Calculated properties

According to r2SCAN molecular dynamics, one impact of a neutral 15 eV Ar atom on Br-Si(100)(2×1) with one Si-Br bond on each dimer atom (incident along the normal, aimed at a point 0.1 Å from the middle of the widest gap between the top atoms, on a line that passes 1.90 Å from Si 1.2 Å below the top and 0.15 Å from Si 2.5 Å below the top, slab at 0 K, depths below the host's highest atom, negative above it) (remark: the total energy wasn't well conserved; one trajectory, not a mean) has a ΔE_pot at 1.3 fs of -0.04 eV, a ΔE_pot at 8.9 fs of 0.01 eV, a ΔE_pot at 16.6 fs of 0.33 eV, a ΔE_pot at 24.4 fs of 1.22 eV, a ΔE_pot at 32.5 fs of 2.25 eV and a ΔE_pot at 40.8 fs of 2.20 eV.